Computed values

## Ca2Pd2Sn [P4/mbm, No. 127], no spin
DFT-r2SCAN results
mass density: 6.12 g/cc
E_coh per atom: 3.86 eV per atom
total density of states (TDOS) at EF: 0.372 per eV per atom

## MgV4O10 [P-1, No. 2]
r²SCAN+U results
mass density: 3.54 g/cc
E_hull (compound itself excluded from the hull): 20 meV atom⁻¹

## NiCuZn2 [Pmmn, No. 59]
DFT-r2SCAN results
mass density: 8.76 g/cc
E_hull (compound itself excluded from the hull): 13 meV atom⁻¹
E_coh per atom: 3.04 eV per atom
total density of states (TDOS) at EF: 0.37 per eV per atom

## Hg2Al4SnSiAs8 [C2, No. 5]
r²SCAN+rVV10 results
mass density: 5.40 g/cc
E_hull (compound itself excluded from the hull): 29 meV atom⁻¹
E_coh per atom: 3.38 eV per atom